* tetragonal TaP in I4$_1$md, tetragonal, free-standing (001) slab, 0.57 nm thick,, asymmetric slab of 4 atomic layers, ordered Cl adlayer (9 atoms/nm²) on the Ta-terminated top surface, 300 K, transport along the lower-conductivity in-plane <100> direction: RPBE on rescaled r2SCAN geometries (remark: not checked against measurements) ballistic conductance per width 2.78 G₀/nm, ballistic conductance per cross-sectional area 0.375 ×10¹⁵ S/m², ratio to the bulk's ballistic conductance per area 7.44, ratio to the bulk's conductivity (at the same constant relaxation time) 4.03
* cubic ScAl$_2$ in Fd$\bar{3}$m, cubic, free-standing (111) slab, 1.96 nm thick,, 17-atomic-layer slab, both surfaces Al-terminated, unrelaxed spacing of 1.64 Å to the subsurface Sc layer, T = 300 K, transport along [10$\bar{1}$]: DFT (r2SCAN) (remark: not checked against measurements) ballistic conductance per width 10.6 G₀/nm, ballistic conductance per cross-sectional area 0.417 ×10¹⁵ S/m², ratio to the bulk's ballistic conductance per area 0.767, ratio to the bulk's conductivity (at the same constant relaxation time) 0.643